Computed values

Within r²SCAN, Pb₃ZnSnGe₄O₁₄ (P1, no. 1) is found to have a magnetization M of 0.00 μB/atom. Within r²SCAN, ScRh2Ge (I4/mmm) is found to have a magnetization M of 0.00 μB/atom. Tl₂BeSe₂ (Ibam, no. 72) was studied in HSE06+D3, where its magnetization M equals 0.00 μB/atom. CsCe₂N₃ (P3̄m1, no. 164) was studied in r2SCAN+rVV10, where its magnetization M equals 0.00 μB/atom. ScSiTe (P4/nmm, no. 129) was studied in r2SCAN+D4, where its magnetization M equals 0.00 μB/atom. Within r2SCAN+rVV10, K₃TeCl (Pnma, no. 62) is found to have a magnetization M of 0.00 μB/atom. KBe₄P₃ (P4/mmm, no. 123) was studied in r2SCAN+rVV10, where its magnetization M equals 0.00 μB/atom. Within r2SCAN+rVV10, RbTl₂F₃ (C2/c, no. 15) is found to have a magnetization M of 0.00 μB/atom.